DFT results

| Compound | Space group | System | Theory | q_Bader(Bi) [e] | Bi site moment, m(Bi) [μB] | Defect relaxation volume [Å3] | Shortest bismuth-nitrogen distance [Å] | Shortest bismuth-tungsten distance [Å] |
|---|---|---|---|---|---|---|---|---|
| tungsten mononitride (WN) | #221 | Bi-on-W substitution | DFT (r2SCAN) | 1.11 | 0 | 10.1 | 2.26 | 2.94 |